| crystal | space group | system | method | remark | result |
|---|---|---|---|---|---|
| YCuW2O8 | #2 | - | SOGGA | - | ΔH<sub>f</sub> -2.25 eV per atom |
| ordered PbGe<sub>0.5</sub>Si<sub>3.5</sub> | R3m | - | PBEsol | - | c<sub>33</sub> 135.4 GPa; c<sub>44</sub> 35.52 GPa; Poisson's ratio (Voigt–Reuss–Hill average) 0.271; longitudinal wave velocity of the polycrystalline aggregate 4.864 km s⁻¹; speed of sound (shear waves, polycrystal) 2.728 km s⁻¹; Debye temperature from elastic wave velocities 314.9 K |
| CsRbGeCl<sub>4</sub> | I4mm | +2% [110] uniaxial strain | PET-MAD-S 1.6 (machine-learned potential) | without LO-TO splitting | highest Γ-point phonon frequency 203 cm⁻¹ |
| ordered Cd<sub>0.5</sub>Zn<sub>0.5</sub>SnSb<sub>2</sub> | I-4 | pressurized to 4.5 GPa | PET-OMat-S (machine-learned potential) | - | volume 31.4 Å³/atom |
| SrCaCu2As2 | P-3m1 | - | HSE06 | - | ΔH<sub>f</sub> -0.95 eV per atom |
| BeZn<sub>3</sub>S<sub>2</sub>Se<sub>2</sub> | Cmm2 | biaxially strained by -1% in the (001) plane | PBEsol | - | static ε<sub>r</sub> 9.1 |
| MgHg<sub>2</sub>Se<sub>2</sub>Te | Imm2 | - | r2SCAN | doubtful | average κ<sub>L</sub> at room temperature 0.717 W m⁻¹ K⁻¹; average lattice thermal conductivity of the isotopically pure crystal at room temperature 0.720 W m⁻¹ K⁻¹ |
| Hf3AgAu2Zn6 | Immm | - | PBEsol | - | DOS within ~0.4 eV of E<sub>F</sub> 0.423 states/eV per atom; G<sub>VRH</sub> 37.35 GPa; aggregate Young's modulus Y (VRH) 102.5 GPa; maximum zone-centre vibrational frequency of the computational cell 210.5 cm⁻¹; ΔE<sub>mix</sub> vs. Fm-3m HfAgZn<sub>2</sub> and Fm-3m HfAuZn<sub>2</sub> -2.269 meV per atom; Poisson's ratio (Voigt–Reuss–Hill average) 0.371 |